DFT results

With DFT-LDA, we obtain for a TaAlO4(100) slab (C2/m) (11.6 Å slab) a conduction band minimum below the vacuum level of 4.10 eV.
With r2SCAN+rVV10, we obtain for a two-dimensional crystal of BiSnSbTe4 (R3m) (1L nanosheet) (remark: doubtful) a conduction band minimum below the vacuum level of 4.31 eV.
Calculations on a Te8Se(100) slab (C2) (11.1 Å slab) with HSE06@PBE yield a conduction band minimum below the vacuum level of 3.99 eV.
Calculations on a two-dimensional crystal of GeBiSbTe4 (R3m) (2-layer) with r2SCAN+rVV10 (remark: doubtful) yield a conduction band minimum below the vacuum level of 4.42 eV.
With DFT-LDA, we obtain for the (11-20) surface of GaAlP2 (P3m1) (9.6 Å film) a conduction band minimum below the vacuum level of 4.18 eV.
With revTPSS, we obtain for a two-dimensional crystal of ZrSSe a conduction band minimum below the vacuum level of 5.28 eV.
Calculations on an ordered Ge0.5Si0.5O2(001) slab (P-42_1m) (11.1 Å slab) with PW91 yield a conduction band minimum below the vacuum level of 5.19 eV.
Calculations on a two-dimensional crystal of ordered W0.5Mo0.5Se2 with DFT (PBE) yield a conduction band minimum below the vacuum level of 3.75 eV.